Calculated properties

Calculations on La2ZrN3 in P-3m1, #164 with HSE06 yield an elastic stiffness c33 of 334.1 GPa, an elastic stiffness c44 of 109.2 GPa, a Poisson's ratio (Voigt–Reuss–Hill average) of 0.257, a speed of sound (longitudinal, polycrystalline) of 6.458 km/s, a transverse sound velocity vt of the polycrystalline aggregate of 3.691 km/s and a Debye temperature (elastic) of 488.2 K.
With PBEsol, we obtain for CsScS2 in P6_3/mmc, #194 an elastic stiffness c33 of 109.9 GPa, an elastic stiffness c44 of 29.84 GPa, a Poisson's ratio (Voigt–Reuss–Hill average) of 0.249, a speed of sound (longitudinal, polycrystalline) of 4.774 km/s, a transverse sound velocity vt of the polycrystalline aggregate of 2.760 km/s and a Debye temperature (elastic) of 312.5 K.